{"compound": "ZrC", "space_group": "Fm-3m, No. 225", "system": "tin diffusing by the vacancy mechanism, Zr-site substitutional–vacancy pair, vacancy also on the Zr site", "method": "RPBE on r2SCAN geometries", "remark": "not checked against measurements", "solute–vacancy binding energy (positive = attractive) [eV]": 2.49}
{"compound": "clean TiN(100) slab", "system": "C atom (in C4H10N; bonded to 2 H, N and C; one of 2 alike) of the adsorbed product of the step Ta(NtBu)(NEt2)3 → Ta(NtBu)(NEt2)2* + NEt2*, areal coverage of 0.86 per square nanometer", "method": "r2SCAN on r2SCAN+rVV10 geometries", "remark": "the product may have lower forms", "Q_Bader of C (ground state) [e]": 0.50}
{"compound": "monoclinic HfO2", "system": "complex of niobium on the hafnium site and the fluorine interstitial, charge +1, spin 1/2, about C1 symmetry, nucleus: Nb with 7 O at 1.90 to 2.28 Å, part of the defect, 3.88 Å from the atom with the most spin", "method": "HSE06", "remark": "not checked against measurements", "⁹³Nb NQCC [MHz]": -74.9, "electric field gradient asymmetry parameter": 0.42}
{"compound": "cristobalite-like GeSe2", "space_group": "I-42d, No. 122", "system": "palladium interstitial", "method": "DD-RSH-CAM", "distance between Pd and its nearest neighbor Se in the +1 charge state [angstrom]": 2.55, "distance between Pd and its nearest neighbor Se in the 0 charge state [angstrom]": 2.37}
{"compound": "substitutional Mo on the W sublattice at the (211) twin boundary in C11b WSi2", "system": "area per solute atom of 0.85 nm²", "method": "PBEsol", "remark": "not checked against measurements", "Rice-Wang change in cleavage work per impurity atom (negative when embrittling), impurity at its minimum-energy site on either cleaved surface [eV]": -0.12}
{"compound": "the reactant complex of the gas-phase protolysis Al(CH3)2Cl + CH3CH2OH → Al(CH3CH2O)(CH3)Cl + CH4", "system": "singlet", "method": "ωB97X-D3(BJ)", "entropy with respect to the infinitely separated reactants (298 K, 1 bar) [J/(mol K)]": -165.9, "Hirshfeld partial charge summed over the first reactant's atoms [e]": -0.30}
{"compound": "a-In–Ga–Zn–O with cation ratio In:Ga:Zn = 3:1:2", "system": "Zn atom (bonded to 4 O; 3.17 Å from the defect) at an O vacancy (charge +2; the missing O was bonded to 2 In, 1 Ga and 1 Zn; nearest metals In at 1.9 Å, Ga at 2.0 Å, In at 2.6 Å, In at 2.9 Å and Zn at 3.2 Å)", "method": "LAK on r2SCAN geometries", "remark": "such values missed their lab check; a learned potential made the glass; includes a lasting rearrangement of the glass; the sign means little, as η is near 1", "⁶⁷Zn C_Q [MHz]": -21.2}
{"compound": "BN", "space_group": "P63/mmc, No. 194", "system": "layered hexagonal, shear on the (10-10) plane toward [-12-10], all other stress components held at zero", "method": "r2SCAN+rVV10", "remark": "on a k-mesh that may miss the band edges; past the first instability in r2SCAN+rVV10", "computed band gap at 24.5% shear strain [eV]": 3.45, "computed band gap at 28% shear strain [eV]": 3.27, "computed band gap at 31.5% shear strain [eV]": 2.94, "computed band gap at 35% shear strain [eV]": 2.26, "computed band gap at 38.5% shear strain [eV]": 1.66, "computed band gap at 42% shear strain [eV]": 1.18}
{"compound": "substitutional fluorine impurity (F_O) in an amorphous oxide of Ga and Zn in the atomic ratio 5:1", "system": "at an O site with original Ga–O bond lengths of 1.83, 1.84 and 1.92 Å", "method": "HISS", "remark": "a learned potential made the glass; not checked against measurements; one site in one model; includes a lasting rearrangement of the glass", "Fermi level, counted upwards from the conduction band minimum, at which the ion takes two electrons and parts into a neutral O vacancy and a distant ion (charge +1) [eV]": -1.05}
{"compound": "2H-MoS2 (P63/mmc) with Sb on 6.25% of the S sites (2.3×10²¹ cm⁻³)", "system": "bulk layered crystal, periodic array of neutral dopants, at the undoped r2SCAN+rVV10 lattice, no spin-orbit coupling", "method": "r2SCAN on r2SCAN+rVV10 geometries", "remark": "not checked against measurements; its carriers are neither clearly free nor bound", "Sb contribution to the conduction band minimum [%]": 3.4, "energy of the minority-spin conduction band edge relative to the majority-spin edge [eV]": 0.027}
{"compound": "Pd2Si", "space_group": "P-62m, No. 189", "system": "bound He–vacancy pair, with the vacancy on the Pd site,, symmetry-distinct Pd site of lowest energy, 5 He–Si and 12 He–Pd contacts", "method": "r2SCAN", "He vibrational energy ħω (lowest of three modes, frozen host lattice) [meV]": 47, "second-lowest of the three local vibrational mode energies of He (host atoms fixed) [meV]": 55, "vibrational quantum hν of He in a rigid host (stiffest of three modes) [meV]": 56}
{"compound": "β-Si3N4(0001) surface terminated with 6.0 OH and 6.0 NH per nm²", "system": "band of the N-H stretch of weakly hydrogen-bonded NH bonded to two Si (one mode per cell) at the reacting site after the step O-H* + HfCl4 → O-HfCl3* + HCl, slab model with a cell area of 1.5 nm²", "method": "r2SCAN+rVV10", "remark": "the product may have lower forms", "average length of the stretching bonds [angstrom]": 1.017, "Cartesian spring constant between the bonded atoms along the internuclear axis [eV/Å²]": 40.0, "H···O hydrogen-bond length [angstrom]": 2.39}
{"compound": "Zn2SnO4 (P4122) with Cl on 1.56% of the O sites (7.7×10²⁰ cm⁻³)", "system": "periodic array of neutral dopants, site beside 3 Zn and 1 Sn, at the undoped r2SCAN lattice, no spin-orbit coupling", "method": "r2SCAN", "remark": "the same calculation in HSE06 missed its lab check", "Fermi level position above the VBM [eV]": 2.984, "energy upshift ΔE of the fundamental absorption edge [eV]": 0.974, "electron conductivity effective mass [m_e]": 0.402, "ħω_p [eV]": 1.63}
{"compound": "the reaction CH3OH* → CH2OH* + H* on Ru(10-15) precovered with 1.8 acac per nm²", "system": "1.69 nm² cell, acac: acetylacetonate", "method": "harmonic transition-state theory on rev-vdW-DF2", "remark": "this method missed its lab check on clean surfaces' barriers", "decadic logarithm of the forward rate coefficient in s⁻¹ at 200 °C": 5.2, "decadic logarithm of the forward rate coefficient in s⁻¹ at 300 °C": 6.5, "decadic logarithm of the forward rate coefficient in s⁻¹ at 400 °C": 7.4, "log₁₀(k_−1/s⁻¹), reverse step, per site with θ = 1 for each reacting adsorbate, T = 300 °C": 4.8}
{"compound": "[Y(C6H4O2)(OH)(H2O)5](aq)", "system": "dodecahedral, singlet, ligand bound by 2 phenolic O; ligand, in any protonation state: catecholate", "method": "ωB97M-V/SMD//B3LYP-D4 with 12 explicit outer waters", "total intrinsic atomic orbital (IAO) charge on the outer waters [e]": -0.08}
{"compound": "indium gallium oxide (amorphous, 2 In per 1 Ga)", "system": "O atom (neighbours Ga at 1.85 Å (which has 4 O), In at 2.08 Å (4 O), In at 2.16 Å (6 O)), quenched, defect-free, sample ID 6", "method": "r2SCAN", "remark": "not checked against measurements; a learned potential made the glass", "initial-state O 1s core-level shift (CLS) from the mean O binding energy in the defect-free film [eV]": 0.07}
{"compound": "amorphous In-Ga-Zn oxide (In:Ga:Zn = 4:1:1)", "system": "O atom (bonded to 3 In and 1 Zn; 2.02 Å from the defect) at an O vacancy holding two H (charge +2; as one H on metal and a hydroxyl; the missing O was bonded to 3 In; nearest metals In at 2.1 Å, In at 2.1 Å, In at 2.2 Å, In at 3.0 Å and In at 3.5 Å)", "method": "r2SCAN", "remark": "not checked against measurements; a learned potential made the glass; the structure isn't a minimum in HSE06; without the cell's charged background, about 0.2 eV higher per unit of positive charge; with the core hole its sign may differ", "initial-state O 1s core-level shift (CLS) from the mean O binding energy in the defect-free film [eV]": 0.07, "initial-state O 1s core-level shift (CLS) from the same atom's binding energy in the pristine structure [eV]": 0.17}
{"compound": "bulk GaSb (F-43m) in which 1.56% of the gallium sites are occupied by carbon (impurity density 2.7×10²⁰ cm⁻³)", "system": "neutral dopants in a periodic supercell, lattice constants fixed at the undoped r2SCAN+rVV10 values, without SOC", "method": "LAK on r2SCAN geometries", "remark": "not checked against measurements", "CBM-referenced L-valley energy of the dopant-free host [eV]": 0.129, "E_c(0.81 ΓX) − E_CBM in the undoped host [eV]": 0.464}
{"compound": "lone Ag adatom on bare wurtzite ZnO(10-10)", "method": "r2SCAN+rVV10", "remark": "this method missed its lab check on metal adatoms", "E_ad, free-atom reference (negative for exothermic adsorption) [eV]": -1.362}
{"compound": "hydroxylated α-Al2O3(0001) with a bridging OH density of 15.3 nm⁻²", "system": "band of the bend of CH bonded to two C and Ru (mixed with the skeletal bend at CH bonded to two C and Ru; the 5th highest in wavenumber of 7 such; 3 modes per cell) at the reacting site after the step Ru(chd)(CO)3 → Ru(chd)(CO)2* + CO (chd = 1,3-cyclohexadiene), slab model with a cell area of 1.4 nm²", "method": "r2SCAN+rVV10", "remark": "not checked against measurements; the product may have lower forms", "IR band intensity per simulation cell (electric field along the surface normal) [km/mol]": 2.3}
{"compound": "amorphous In-Ga-Zn oxide (In:Ga:Zn = 2:3:1)", "system": "Ga atom (bonded to 4 O; 2.73 Å from the defect) at interstitial H (charge -1; as H on metal; nearest metals Ga at 1.6 Å, Ga at 2.3 Å, Ga at 2.5 Å, Ga at 2.7 Å and Ga at 3.0 Å)", "method": "r2SCAN", "remark": "not checked against measurements; a learned potential made the glass; usually not the lowest form at this charge; without the cell's charged background, about 0.2 eV higher per unit of positive charge; with the core hole its sign may differ", "initial-state Ga 1s core-level shift (CLS) from the mean Ga binding energy in the defect-free film [eV]": 0.05, "initial-state Ga 1s core-level shift (CLS) from the same atom's binding energy in the pristine structure [eV]": 0.06}
{"compound": "Al3Sc", "space_group": "Pm-3m, No. 221", "system": "L12, at an applied pressure of 4 GPa (hydrostatic)", "method": "PBEsol", "unit-cell parameter a [angstrom]": 4.019, "experiment": "Al3Sc (Cu3Au type, Pm-3m) at ambient pressure: a = 4.1 Å"}
{"compound": "Ge4Se3S", "space_group": "P-1, No. 2", "system": "palladium on the germanium site, chemically ordered alloy, 2i lattice site, coordination shell of 1 S and 2 Se with mean radius 2.53 Å", "method": "HSE06", "remark": "unreliable, as a larger cell changes the relaxation energy greatly", "structural relaxation energy after a defect of charge -2 captures a hole [eV]": 0.30}
{"compound": "zinc-blende GaP", "space_group": "F-43m", "system": "Si on Ga's site next to a vacancy of P, charge -1, spin 1/2, about C1 symmetry, nucleus: Si with 3 P at 2.32 to 2.36 Å, part of the defect, 3.49 Å from the atom with the most spin", "method": "PBEsol on HSE06 geometries", "remark": "a lower, rearranged state exists; the isotropic part lacks core polarization", "²⁹Si Fermi contact term [MHz]": -116, "²⁹Si anisotropic hyperfine parameter b (with A∥ = a + 2b) [MHz]": -3.84}